Computed values

Calculations on Sn4SbAs2 (space group Ama2) with PET-OMat-S (machine-learned potential) yield an atomic volume of 31.8 Å³/atom.
With DFT-PBEsol, we obtain for TlCuSe (space group P6_3/mmc) an atomic volume of 22.8 Å³/atom.